First-principles data

r2SCAN predicts that zirconium silicon tellurium oxide glass (Zr0.32Si0.17Te0.51O2) (remark: a learned potential made the glass) has a static dielectric constant ε0 of 14.9.

r2SCAN predicts that amorphous Nb48Al37La8Si7 oxide (remark: a learned potential made the glass) has a static dielectric constant ε0 of 15.6.

r2SCAN predicts that hafnium yttrium lanthanum aluminum oxide glass (Y/(Hf+Y+La+Al) = 0.37, La/(Hf+Y+La+Al) = 0.15, Al/(Hf+Y+La+Al) = 0.05) (remark: a learned potential made the glass) has a static dielectric constant ε0 of 20.0.

r2SCAN predicts that indium zinc germanium oxide glass (Zn/(In+Zn+Ge) = 0.4, Ge/(In+Zn+Ge) = 0.07) (remark: a learned potential made the glass) has a static dielectric constant ε0 of 15.3.

r2SCAN gives Si-Ti-O glass (cation ratio Si:Ti = 78:22) (remark: a learned potential made the glass) a static dielectric constant ε0 of 5.41.

r2SCAN gives amorphous Hf42La30Al28 oxide (remark: a learned potential made the glass) a static dielectric constant ε0 of 17.2.

r2SCAN predicts that tin germanium zinc indium oxide glass (Ge/(Sn+Ge+Zn+In) = 0.26, Zn/(Sn+Ge+Zn+In) = 0.25, In/(Sn+Ge+Zn+In) = 0.05) (remark: a learned potential made the glass) has a static dielectric constant ε0 of 12.9.

r2SCAN predicts that hafnium aluminum yttrium oxide glass (Al/(Hf+Al+Y) = 0.24, Y/(Hf+Al+Y) = 0.05) (remark: a learned potential made the glass) has a static dielectric constant ε0 of 17.8.

r2SCAN predicts that amorphous Hf80Si11Al9 oxide (remark: a learned potential made the glass) has a static dielectric constant ε0 of 15.6.

r2SCAN predicts that Ge–Si–Te glass (32 at.% Ge, 16 at.% Si and 52 at.% Te) (remark: a learned potential made the glass) has a static dielectric constant ε0 of 22.8.

r2SCAN predicts that Ge–Si–Te–Se glass (50 at.% Ge, 14 at.% Si, 15 at.% Te and 21 at.% Se) (remark: a learned potential made the glass) has a static dielectric constant ε0 of 18.7.

r2SCAN gives hafnium yttrium zirconium silicon oxide glass (Y/(Hf+Y+Zr+Si) = 0.21, Zr/(Hf+Y+Zr+Si) = 0.16, Si/(Hf+Y+Zr+Si) = 0.11) (remark: a learned potential made the glass) a static dielectric constant ε0 of 18.2.

r2SCAN predicts that SiAlON glass (34.7 at.% Si, 2.6 at.% Al, 41.4 at.% O and 21.3 at.% N) (remark: a learned potential made the glass) has a static dielectric constant ε0 of 5.49.

r2SCAN predicts that indium gallium aluminum oxide glass (In0.54Ga0.3Al0.16O1.5) (remark: a learned potential made the glass) has a static dielectric constant ε0 of 14.3.

r2SCAN gives zirconium tantalum titanium oxide glass (Ta/(Zr+Ta+Ti) = 0.27, Ti/(Zr+Ta+Ti) = 0.19) (remark: a learned potential made the glass) a static dielectric constant ε0 of 21.3.

r2SCAN predicts that tin aluminum gallium zinc oxide glass (Al/(Sn+Al+Ga+Zn) = 0.08, Ga/(Sn+Al+Ga+Zn) = 0.08, Zn/(Sn+Al+Ga+Zn) = 0.05) (remark: a learned potential made the glass) has a static dielectric constant ε0 of 13.7.

r2SCAN gives silicon aluminum lanthanum titanium oxide glass (Al/(Si+Al+La+Ti) = 0.3, La/(Si+Al+La+Ti) = 0.12, Ti/(Si+Al+La+Ti) = 0.05) (remark: a learned potential made the glass) a static dielectric constant ε0 of 7.61.

r2SCAN predicts that tin tungsten indium oxide glass (W/(Sn+W+In) = 0.15, In/(Sn+W+In) = 0.1) (remark: a learned potential made the glass) has a static dielectric constant ε0 of 15.4.

r2SCAN predicts that tantalum hafnium oxide glass (Hf/(Ta+Hf) = 0.36) (remark: a learned potential made the glass) has a static dielectric constant ε0 of 16.3.

r2SCAN predicts that amorphous Sn42In37Zn21 oxide (remark: a learned potential made the glass) has a static dielectric constant ε0 of 16.4.

r2SCAN predicts that gallium tin silicon zinc oxide glass (Sn/(Ga+Sn+Si+Zn) = 0.3, Si/(Ga+Sn+Si+Zn) = 0.22, Zn/(Ga+Sn+Si+Zn) = 0.11) (remark: a learned potential made the glass) has a static dielectric constant ε0 of 11.2.

r2SCAN gives amorphous Al50Hf33Y17 oxide (remark: a learned potential made the glass) a static dielectric constant ε0 of 14.3.

r2SCAN gives HfAlON glass (21.2 at.% Hf, 17.4 at.% Al, 47.3 at.% O and 14.1 at.% N) (remark: a learned potential made the glass) a static dielectric constant ε0 of 15.9.

r2SCAN gives amorphous Si76Al17Zr7 oxide (remark: a learned potential made the glass) a static dielectric constant ε0 of 4.63.

r2SCAN gives Al-Y-O glass (cation ratio Al:Y = 76:24) (remark: a learned potential made the glass) a static dielectric constant ε0 of 11.3.

r2SCAN gives tantalum yttrium silicon oxide glass (Y/(Ta+Y+Si) = 0.35, Si/(Ta+Y+Si) = 0.06) (remark: a learned potential made the glass) a static dielectric constant ε0 of 18.3.

r2SCAN gives tin zirconium indium oxide glass (Zr/(Sn+Zr+In) = 0.12, In/(Sn+Zr+In) = 0.08) (remark: a learned potential made the glass) a static dielectric constant ε0 of 15.2.

r2SCAN gives aluminum hafnium zirconium silicon oxide glass (Hf/(Al+Hf+Zr+Si) = 0.22, Zr/(Al+Hf+Zr+Si) = 0.21, Si/(Al+Hf+Zr+Si) = 0.16) (remark: a learned potential made the glass) a static dielectric constant ε0 of 12.5.

r2SCAN gives tin aluminum silicon indium oxide glass (Al/(Sn+Al+Si+In) = 0.19, Si/(Sn+Al+Si+In) = 0.19, In/(Sn+Al+Si+In) = 0.11) (remark: a learned potential made the glass) a static dielectric constant ε0 of 11.8.

r2SCAN predicts that SiYCaON glass (30 at.% Si, 6.1 at.% Y, 4.5 at.% Ca, 30.9 at.% O and 28.5 at.% N) (remark: a learned potential made the glass) has a static dielectric constant ε0 of 9.44.

r2SCAN predicts that silicon boron zirconium oxide glass (B/(Si+B+Zr) = 0.23, Zr/(Si+B+Zr) = 0.15) (remark: a learned potential made the glass) has a static dielectric constant ε0 of 5.39.

r2SCAN gives SiBON glass (22.5 at.% Si, 17.7 at.% B, 36.5 at.% O and 23.3 at.% N) (remark: a learned potential made the glass) a static dielectric constant ε0 of 4.64.